Formula & System & Theory & Remark & Result \\
\hline
addition of one H$_{2}$PO$_{4}$⁻ ligand to [Sn(H$_{2}$PO$_{4}$)(H$_{2}$O)$_{4}$]⁺ in water to form neutral [Sn(H$_{2}$PO$_{4}$)$_{2}$(H$_{2}$O)] with loss of 3 H$_{2}$O & ligand, in any protonation state: phosphate & PBE0-D3(BJ)/SMD//B3LYP-D4 with no outer waters & the same calculation in ωB97M-V/SMD missed its lab check; the method's mean absolute error on like measurements is 10.0 log units & log10 of the binding constant at 25 °C 11.1 \\
one Mn interstitial in porous carbon-doped oxide (SiCOH) with a methyl-to-Si ratio of 2/3 & charge +2, mean over cells' lowest sites & r2SCAN meta-GGA & this method missed its lab check; the glass is a bond-switching model & distance from Mn to its nearest atom 2.15 Å \\
gaseous AlCpMe2 & name: (cyclopentadienyl)dimethylaluminium & G0W0@ωB97X-D3(BJ)//ωB97X-D3(BJ) & - & binding energy of occupied level 1 (counted from the highest, with levels of like energy grouped) 8.3 eV \\
fluorinated monoclinic HfO2(-111), with 18.3 F per nm² & reaction Hf(OH)3* + F* → Hf vacancy + HfF(OH)3(g) at a top Hf atom (originally bonded to 6 F; already out on the surface, 6.3 Å from its lattice site), in a rebuilt form of the surface, 1.31 nm² cell & ωB97M-V//r²SCAN+rVV10 & not checked against measurements; includes a rearrangement of the surface; the surface has many rebuilt forms, and lower ones may exist; the surface is metastable, as it has a lower form & desorption energy of the etch product 3.70 eV \\
sinoite (Si$_{2}$N$_{2}$O) & $\mathrm{N_{O}}$–$\mathrm{N_{O}}$ pair, in its lowest form at each charge & DD-r²SCAN & not checked against measurements & lowest principal value of the elastic dipole (positive if it expands the crystal) (charge 0) 4.3 eV; middle principal value of the elastic dipole (positive if it expands the crystal) (charge 0) 6.3 eV; highest principal value of the elastic dipole (positive if it expands the crystal) (charge 0) 13.8 eV \\
2H-AlN & $\mathrm{W_{Al}}$, charge +1, spin 1, about C3v symmetry & r²SCAN on HSE06 geometries & - & net spin on all the Al atoms 0.16 electrons; net spin on all the N atoms 0.42 electrons; net spin on all the W atoms 1.42 electrons \\
m-ZrO$_{2}$(001), clean surface & etch step CF3I(g) → CF3 (on 1 O and 1 Zr) + I (on 2 Zr), with the surface's O-Zr formed (CF3I breaking its C-I bond), 1.07 nm² cell & HSE06-D3(BJ)//r²SCAN+rVV10 & not checked against measurements; the surface is metastable, as it has a lower form & activation barrier (from the adsorbed state) 1.88 eV; transition-state energy (relative to the separated reactants) 1.11 eV; reverse barrier 4.00 eV; overall barrier (largest rise from any state to a later one) 1.88 eV \\
Ni diffusion along the (10$\bar{1}$2)[1$\bar{2}$10] symmetric tilt grain boundary in hcp Ru & - & r2SCAN meta-GGA & this method missed its lab check; may depend on the cell's width & migration barrier of the Ni interstitial or interstitialcy (along [10-1-1]) 2.53 eV \\